Simulation summary

## vanadium substitutional V_Hf in free-standing ML 1T-HfS2
dielectric-dependent range-separated hybrid r2SCAN results
remark: the defect holds the carrier little better than the perfect sheet does; one charge is never the lowest in HSE06 (negative U); such values missed their lab check
transition level above valence band (+1/0): 0.14 eV
transition level below conduction band (+1/0): 2.92 eV
transition level relative to the vacuum level (+1/0): -7.36 eV

## adatom of Mo on free-standing monolayer MoS2 (2H) under 2% biaxial compression
HSE06 results
remark: the same atoms are lower as another defect; a charge is only barely stable; such values missed their lab check
transition level above valence band (0/-1): 2.50 eV
transition level below conduction band (0/-1): 0.00 eV
transition level relative to the vacuum level (0/-1): -3.78 eV

## Te-I, substitutional bromine impurity (Br_{Te})
r2SCAN+rVV10 with HSE06 band edges results
remark: an unsure finite-size correction; spin-orbit coupling matters here, and is left out; a charge may not be stable; this method missed its lab check
transition level above valence band (+1/0): 0.49 eV
transition level below conduction band (+1/0): 0.12 eV
transition level above valence band (0/-1): 0.55 eV
transition level below conduction band (0/-1): 0.06 eV

## sinoite (Si2ON2), aluminum interstitial (Al_{i})
r2SCAN with HSE06 band edges results
remark: a lower state may be missing; an unsure finite-size correction; the host's gap may be too narrow; the carriers probably lie mostly on the host's atoms
transition level above valence band (-2/-3): 5.84 eV
transition level below conduction band (-2/-3): 0.77 eV

## diamond (C), substitutional cobalt impurity (Co_{C}), in its lowest form at each charge
r2SCAN results
transition level above valence band (0/-1): 2.96 eV
pressure coefficient of the transition level's height above the valence band (0/-1): 5 meV/GPa
pressure coefficient of the transition level's depth below the conduction band (0/-1): 0 meV/GPa

## Cl_Zr in free-standing monolayer β-ZrNCl
HSE06 results
remark: the same atoms are lower as another defect; an unsure charge correction; such values missed their lab check
transition level above valence band (+2/+1): 0.36 eV
transition level below conduction band (+2/+1): 2.53 eV
transition level relative to the vacuum level (+2/+1): -7.07 eV

## Se adsorbed on free-standing monolayer 1T-SnSe2
r2SCAN+rVV10 + spin-orbit coupling results
remark: one charge is never the lowest in HSE06 (negative U); such values missed their lab check
transition level above valence band (+2/+1): 0.04 eV
transition level below conduction band (+2/+1): 1.04 eV
transition level relative to the vacuum level (+2/+1): -6.26 eV
transition level above valence band (+1/0): 0.10 eV
transition level below conduction band (+1/0): 0.97 eV
transition level relative to the vacuum level (+1/0): -6.19 eV

## α-quartz SiO2 [P3221, #154], silicon-site iridium (Ir_{Si}), net spin 2 μB at charge -1 and 1 μB at charge -2
HSE06 results
transition level above valence band (-1/-2): 6.45 eV
transition level below conduction band (-1/-2): 1.37 eV

## h-BN [P63/mmc, #194], boron-site gadolinium (Gd_{B})
HSE06 results
remark: the host's gap may be too narrow; 4f levels left out
transition level above valence band (+1/0): 0.66 eV
transition level below conduction band (+1/0): 4.85 eV
transition level above valence band (0/-1): 5.11 eV
transition level below conduction band (0/-1): 0.40 eV

## ordered Ga0.125Al0.875N [Cm, #8], aluminum-site zirconium (Zr_{Al}), an ordered alloy, on the 4b site with 4 N neighbours at a mean 1.89 Å
HSE06 results
remark: less sure for a partly filled d or f shell; a lower state may be missing; the host's gap may be too narrow; this method missed its lab check
transition level above valence band (+1/0): 4.52 eV
transition level below conduction band (+1/0): 0.71 eV

## YAG (Y3Al5O12), tantalum interstitial (Ta_{i})
r2SCAN with HSE06 band edges results
remark: a lower state may be missing; spin-orbit coupling matters here, and is left out; less sure for a partly filled d or f shell; an unsure finite-size correction; the host's gap may be too narrow
transition level above valence band (+5/+4): 2.94 eV
transition level below conduction band (+5/+4): 3.31 eV
transition level above valence band (+4/+3): 3.87 eV
transition level below conduction band (+4/+3): 2.38 eV
transition level above valence band (+3/+2): 4.47 eV
transition level below conduction band (+3/+2): 1.78 eV

## wurtzite AlN [P63mc], interstitial C, net spin 0 μB at charge +2 and 1 μB at charge +1, in a metastable form at charge +2
HISS results
remark: this method missed its lab check
transition level above valence band (+2/+1): 2.53 eV
transition level below conduction band (+2/+1): 4.09 eV

## hexagonal InN, indium-site germanium (Ge_{In})
DD-RSH-CAM + a hydrogenic model with r2SCAN's band mass results
remark: an unsure finite-size correction; this method missed its lab check
transition level above valence band (+1/0): 0.68 eV
transition level below conduction band (+1/0): 0.00 eV

## diamond-cubic Ge [Fd-3m], Ag on Ge's site, net spin 2 μB at charge -1 and 1 μB at charge -2
DD-r2SCAN results
remark: the spin is unsure
transition level above valence band (-1/-2): 0.52 eV
transition level below conduction band (-1/-2): 0.18 eV
lab value: Ge (Fd-3m): defect level below the conduction band 0.29 eV (for Ag, second acceptor, -/2-, substitutional), defect level below the conduction band 0.28 eV (for Ag, acceptor, second of three levels)

## monoclinic HfO2 [P21/c, #14], oxygen-site vacancy (V_{O}), on the O site with 4 Hf neighbours at a mean 2.20 Å, net spin 1 μB at charge +1 and 0 μB at charge 0, in a metastable form at charge +1
DD-r2SCAN results
transition level above valence band (+1/0): 4.19 eV
transition level below conduction band (+1/0): 2.39 eV

## 4H-SiC [P63mc, #186], boron interstitial (B_{i}), in its lowest form at each charge
r2SCAN results
remark: not checked against measurements
transition level above valence band (+3/+2): 0.53 eV
pressure coefficient of the transition level's height above the valence band (+3/+2): 7 meV/GPa
pressure coefficient of the transition level's depth below the conduction band (+3/+2): -4 meV/GPa

## hexagonal La2O3, oxygen-site silicon (Si_{O}), on the 2d site with 4 La + 3 O neighbours at a mean 2.60 Å
r2SCAN with HSE06 band edges results
remark: r2SCAN misplaces the host's 4f levels; an unsure finite-size correction; the host's gap may be too narrow
transition level above valence band (+6/+4): 2.91 eV
transition level below conduction band (+6/+4): 2.37 eV

## Aurivillius-phase SrBi2Ta2O9 [Cmc21, #36], bismuth-site hafnium (Hf_{Bi})
r2SCAN with HSE06 band edges + a hydrogenic model with r2SCAN's band mass results
remark: spin-orbit coupling matters here, and is left out; less sure for a partly filled d or f shell; the host's gap is unsure; this method missed its lab check
transition level above valence band (+1/0): 3.77 eV
transition level below conduction band (+1/0): 0.00 eV

## titanium atom replacing tellurium in a free-standing 2H-MoTe2 monolayer
HSE06 results
remark: such values missed their lab check
transition level above valence band (+1/0): 0.11 eV
transition level below conduction band (+1/0): 1.46 eV
transition level relative to the vacuum level (+1/0): -5.10 eV

## zinc-blende InAs [F-43m], Si on As's site
HSE06 results
remark: spin-orbit coupling matters here, and is left out; may be too deep; this method missed its lab check
transition level above valence band (0/-1): 0.18 eV
transition level below conduction band (0/-1): 0.25 eV
lab value: InAs (F-43m): defect level above the valence band 0.02 eV (for Si, acceptor)

## zinc-blende BP, tungsten interstitial (W_{i})
DD-RSH-CAM results
remark: a lower state may be missing; spin-orbit coupling matters here, and is left out; less sure for a partly filled d or f shell; a charge may not be stable; this method missed its lab check
transition level above valence band (+2/+1): 0.25 eV
transition level below conduction band (+2/+1): 1.70 eV

## wurtzite CdS [P63mc], interstitial Na
r2SCAN+rVV10 with HSE06 band edges + a hydrogenic model with r2SCAN's band mass results
remark: a lower state may be missing
transition level above valence band (+1/0): 2.20 eV
transition level below conduction band (+1/0): 0.03 eV
lab value: CdS (P63mc): defect level below the conduction band 31.5 meV (for Na, donor, interstitial)

## monoclinic ZrO2 [P21/c, #14], nitrogen-hydrogen pair (N_{O}–H_{i}), in its lowest form at each charge
r2SCAN results
remark: not checked against measurements
transition level above valence band (+2/0): 0.93 eV
pressure coefficient of the transition level's height above the valence band (+2/0): -8 meV/GPa
pressure coefficient of the transition level's depth below the conduction band (+2/0): 8 meV/GPa

## zircon-type ZrSiO4, hydrogen-hydrogen pair (H_{i}–H_{i}), in its lowest form at each charge
HSE06 results
remark: the pair may not be bound; not checked against measurements
transition level above valence band (+2/0): 3.87 eV
pressure coefficient of the transition level's height above the valence band (+2/0): -1 meV/GPa
pressure coefficient of the transition level's depth below the conduction band (+2/0): 29 meV/GPa

## rhombohedral LaAlO3 [R-3c], interstitial H next to interstitial H, in its lowest form at each charge
HSE06 results
remark: not checked against measurements
transition level above valence band (+2/0): 3.37 eV

## cubic SrTiO3 [Pm-3m, #221], strontium-site copper (Cu_{Sr})
DD-RSH-CAM results
remark: less sure for a partly filled d or f shell; this method missed its lab check
transition level above valence band (+1/0): 0.62 eV
transition level below conduction band (+1/0): 3.64 eV
transition level above valence band (0/-1): 3.70 eV
transition level below conduction band (0/-1): 0.57 eV

## Cu2O [Pn-3m], interstitial Zn
r2SCAN with HSE06 band edges results
remark: a lower state may be missing; the guest may have taken a host atom's site; spin-orbit coupling matters here, and is left out
transition level above valence band (+2/+1): 0.65 eV
transition level below conduction band (+2/+1): 1.38 eV

## interstitial S inside the layer in free-standing monolayer WS2 (2H) under 4% biaxial tension
r2SCAN+rVV10 + spin-orbit coupling results
remark: the same atoms are lower as another defect; such values missed their lab check
transition level above valence band (+1/0): -0.17 eV
transition level below conduction band (+1/0): 1.16 eV
transition level relative to the vacuum level (+1/0): -5.85 eV

## fluorite CeO2, molybdenum interstitial (Mo_{i})
DD-RSH-CAM results
remark: a lower state may be missing; less sure for a partly filled d or f shell; r2SCAN misplaces the host's 4f levels; an unsure finite-size correction; this method missed its lab check
transition level above valence band (+6/+4): 1.65 eV
transition level below conduction band (+6/+4): 3.48 eV

## beta-Si3N4 [P63/m], B on N's site, on the 2c site with 3 Si neighbours at a mean 1.73 Å
G0W0 from r2SCAN + r2SCAN relaxation energies results
remark: the host's gap may be too narrow; not converged with the cell's size; not checked against measurements
transition level above valence band (+1/0): 0.99 eV
transition level above valence band (0/-1): 4.08 eV
transition level above valence band (-1/-2): 5.22 eV

## N on Mo's site in free-standing monolayer MoSi2N4
HSE06 results
remark: such values missed their lab check
transition level above valence band (+1/0): 0.32 eV
transition level below conduction band (+1/0): 1.96 eV
transition level relative to the vacuum level (+1/0): -5.47 eV
transition level above valence band (0/-1): 1.23 eV
transition level below conduction band (0/-1): 1.05 eV
transition level relative to the vacuum level (0/-1): -4.56 eV

## α-Al2O3, oxygen-site sulfur (S_{O}), net spin 1 μB at charge +3 and 0 μB at charge +2, in a metastable form at charge +2
HSE06 results
remark: it has rearranged away from the named sites; one charge is never the lowest (negative U)
transition level above valence band (+3/+2): 1.84 eV
transition level below conduction band (+3/+2): 6.28 eV